Simulation summary

| Formula | Space group | Case | Method | Remark | Result | measured |
|---|---|---|---|---|---|---|
| trigonal TiPt<sub>3</sub>SSe<sub>7</sub> | P3m1, trigonal | neutral Va<sub>Se</sub> (site 5 of 7), 36-atom supercell | PBE+D3(BJ) | doubtful | near-Fermi-level density of states (DOS, window half-width ≈ 0.4 eV) 0.284 states/eV per atom; spin polarization near E<sub>F</sub> 22.87 % | - |
| trigonal Si<sub>8</sub>GeC<sub>5</sub>Sn<sub>2</sub> | P3m1, trigonal | - | MACE-MPA-0 (machine-learned potential) | doubtful: the cell and its end members may not have kept one structure | E<sub>mix</sub> (ref. Si<sub>4</sub>Ge<sub>3</sub>Sn and Si<sub>4</sub>C<sub>3</sub>Sn, both P3m1) 37.22 meV/atom | - |
| monoclinic Mn<sub>3</sub>Co<sub>2</sub>Ni<sub>7</sub> | P2/m, monoclinic | neutral Va<sub>Ni</sub> (site 5 of 5), relative to the pure elements, supercell of 24 atoms | PBEsol | - | formation energy E<sub>f</sub> 1.99 eV | - |
| orthorhombic HfGeO<sub>4</sub> (hafnium germanate) | Cmmm, orthorhombic | neutral Va<sub>Hf</sub>, relative to the pure elements, supercell of 48 atoms | r2SCAN | doubtful: it includes the strain energy of another functional's geometry | formation energy E<sub>f</sub> 16.96 eV | - |
| hexagonal germanium oxide (0001) surface | - | 9.5 Å thick film | HSE06 | - | calculated min. direct gap 5.237 eV | bulk GeO2 (hexagonal, quartz type, P3121): band gap = 6.6 eV |
| VCoSi | Pnma | (100) surface, 8.9 Å film | PBE | - | near-Fermi-level density of states (DOS, window half-width ≈ 0.2 eV) 0.862 states/eV per atom | - |
| NaLiH4N2 | Fdd2 | - | revPBE | doubtful: it includes the strain energy of another functional's geometry | formation energy per atom -0.32 eV per atom | - |
| trigonal CaCd<sub>2</sub>P<sub>2</sub> (11-20) surface | P-3m1, trigonal | 8.5 Å thick film | HSE06 | - | electron affinity (EA) 3.26 eV | - |
| monoclinic Cd<sub>2</sub>AlGa<sub>3</sub>S<sub>8</sub> | C2, monoclinic | - | WC | - | conduction-band effective mass 0.22 mₑ | - |
| hexagonal TaWSe<sub>4</sub> | P-6m2, hexagonal | neutral Va<sub>Ta</sub>, relative to the pure elements, supercell of 24 atoms | r2SCAN+rVV10 | doubtful: it includes the strain energy of another functional's geometry | formation energy E<sub>f</sub> 4.00 eV | - |
| α-lithium gallium oxide (11-20) surface | R-3m, rhombohedral | 4.4 Å thick film | PBEsol | - | specific surface energy 1.72 J m-2 | - |
| SbInSeTe<sub>2</sub> | - | neutral Te<sub>Se</sub> in a sheet, relative to the pure elements, supercell of 35 atoms | optB88-vdW | doubtful: it includes the strain energy of another functional's geometry | formation energy E<sub>f</sub> 0.49 eV | - |
| tetragonal RbBr (rubidium bromide) | P4/mmm, tetragonal | +1% biaxial strain in the (001) plane | HSE06@PBE | - | calculated max. energy gap near E<sub>F</sub> 5.529 eV; calculated gap between the highest occupied and lowest unoccupied levels 5.529 eV | unstrained RbBr (rocksalt, Fm-3m): band gap = 7.4 eV |
| VTaC2 | P4/mmm | W substituting for V, 12.5% W | PBEsol | - | near-Fermi-level density of states (DOS, window half-width ≈ 0.4 eV) 0.482 states/eV per atom | - |
| monoclinic LuGaO<sub>3</sub> (001) surface | C2/m, monoclinic | 11.9 Å thick film | r2SCAN | - | calculated min. direct gap 2.244 eV | - |
| trigonal NbWCN | P3m1, trigonal | - | r2SCAN+SOC | doubtful: it includes the strain energy of another functional's geometry | formation energy per atom -0.67 eV per atom | - |